When a gold-for-germanium substitution in rutile GeO2 in No. 136 (charge 0, spin 1/2, about C2h symmetry, nucleus: Ge with 6 O at 1.86 to 1.91 Å, 3.47 Å from the atom with the most spin, mean of 4 alike) is calculated with r2SCAN on HSE06 geometries, the CQ(⁷³Ge) is 18.4 MHz and the local spin population from Voronoi analysis is 0.001 electrons.